First-principles data

formula	system	method	remark	result
amorphous GeS2	one H2O molecule, at one cell's lowest site, centred 2.49 Å from the nearest atom of the undisturbed glass, closest contact O to Ge 1.94 Å, at rest	r²SCAN+rVV10	a learned potential made the glass	sum of the net Bader charges of the molecule's atoms 0.01 e; longest molecular bond length 1.027 angstrom; displacement of the most displaced atom of the amorphous host 0.49 angstrom; strain energy of the glass network 0.33 eV
As2Se3 (amorphous)	one N2 molecule, at one cell's bottleneck, centred 2.36 Å from the nearest atom of the undisturbed glass, closest contact N to Se 2.76 Å, at the transition state	r²SCAN+rVV10	a learned potential made the glass; one of the path's saddles is unconfirmed, so the barrier may be too low; a lower path may be missing	sum of the net Bader charges of the molecule's atoms -0.12 e; molecular bond length d 1.118 angstrom; displacement of the most displaced atom of the amorphous host 1.11 angstrom; strain energy of the glass network 0.76 eV